Computed values

tetragonal NbLaNaKO5 in P4/nmm, (100) facet, 8.6 Å thick film by PBEsol → electron affinity 1.29 eV
tetragonal FeLaBaO4 in I4mm, (100) facet, 7.5 Å thick film by r2SCAN → electron affinity 2.83 eV
tetragonal Cd3Mg2Se2Te3 in I-4m2, (100) facet, 6.7 Å thick film by r²SCAN+D4 → electron affinity 3.71 eV
Pb2SnSeTe2 in P3m1, (11-20) surface, 4.4 Å film by r2SCAN → electron affinity 3.44 eV
CdTe in P42/mnm, (101) surface, 11.9 Å film by HSE06 → electron affinity 3.66 eV [lab value: CdTe (F-43m): electron affinity 4.28 eV (p-type)]
CsTlF2 in C2/m, (001) surface, 10.8 Å film by HSE06 → electron affinity 1.41 eV
monoclinic PdBa2PH in P2_1/m, (010) facet, 8.8 Å thick film by AM05 → electron affinity 1.08 eV
monoclinic Cd3SeTe2 in Cc, (010) facet, 6.7 Å thick film by r2SCAN → electron affinity 3.73 eV
monoclinic PtSnVSe6 in Cm, sheet, 2 monolayers by r²SCAN+D3(BJ) (remark: doubtful) → electron affinity 5.69 eV
triclinic PdSeI2 in P-1, (110) facet, 10.7 Å thick film by HSE06 → electron affinity 4.89 eV
VSe2H, sheet by HISS → electron affinity 4.01 eV
rhombohedral PtMn3S8 in R-3m, sheet, 2 monolayers by rVV10 → electron affinity 5.87 eV
V3PO7, (11-20) film, about 8 Å thick (on the ordered crystal's own axes), with Ti for the outermost V by PBEsol → electron affinity 5.54 eV
rhombohedral GaF3, (10-10) facet, 7.2 Å thick film by HISS → electron affinity 4.53 eV
CaHgI2 in R-3m, (11-20) surface, 19.7 Å film by HSE06 → electron affinity 2.12 eV
rhombohedral Ga4InN2As3 in R3m, (11-20) facet, 7.4 Å thick film by HSE06 → electron affinity 3.59 eV
BiLaO4, (001) film, thickness ≈ 10 Å, indices referred to the ordered cell by HLE16 → electron affinity 6.61 eV
tetragonal GaInNa2Se4 in I-4, (100) facet, 6.7 Å thick film by HSEsol → electron affinity 3.87 eV
tetragonal PtCs2F4Cl2 in I4/mmm, (100) facet, 13.9 Å thick film by HSE12 → electron affinity 4.01 eV
monoclinic Sn2Pb3Se2Te3 in C2/m, (100) facet, 6.4 Å thick film by HSE12 → electron affinity 4.14 eV
InGaWO6 in P-421m, (100) surface, 7.0 Å film by mBEEF (remark: doubtful: the cells may differ in a second way, such as a distortion that only some of them made, so their differences needn't come from the stated change) → electron affinity 5.29 eV
O3-NiO2, sheet, 2 monolayers by LDA → electron affinity 7.16 eV
monoclinic CoFCl in P2_1/m, sheet, 2 monolayers by r²SCAN+rVV10 → electron affinity 5.06 eV
rhombohedral Ga4BP4Sb in R3m, (11-20) facet, 7.6 Å thick film by PBEsol → electron affinity 4.42 eV
Cs2AgAuTe2 in P-6m2, (11-20) surface, 9.5 Å film by TASK → electron affinity 1.10 eV
monoclinic In3AsS3 in Cm, (010) facet, 6.1 Å thick film by r²SCAN+rVV10 → electron affinity 4.41 eV
rhombohedral BeRb4P2 in R-3m, (11-20) facet, 8.6 Å thick film by HSE06 → electron affinity 2.01 eV
high-pressure orthorhombic FeP4, (110) facet, 8.9 Å thick film by HISS → electron affinity 4.01 eV
monoclinic Pb2SrO2Cl2 in C2/m, sheet, 2 monolayers by HISS → electron affinity 2.97 eV
trigonal BiNa3 in P-3c1, (10-11) facet, 10.3 Å thick film by vdW-DF2 → electron affinity 3.55 eV
orthorhombic CoLuH3 in Cmcm, (100) facet, 7.1 Å thick film by HSEsol (remark: doubtful: this k-mesh is coarse for a metal) → electron affinity 2.80 eV
trigonal MoSnPtS6 in P312, sheet, 1 ML by HLE17 → electron affinity 6.94 eV